With DFT-r2SCAN, we obtain for the (100) surface of Ti2PtNi2 [P4/mbm] (10.1 Å film) an average nearest-neighbor distance ⟨dNN⟩ of 2.449 Å, an extent of the slab's atomic coordinates along the surface normal of 8.629 Å and a shortest interatomic distance d_min of 2.359 Å.
With PBEsol+DMFT, we obtain for neutral V_As in CaRhAsF [P4/nmm] (32-atom supercell) a maximum dynamically screened moment of a d shell in the paramagnetic state of 0.051 μ_B and a max. instantaneous d moment of 1.161 μ_B.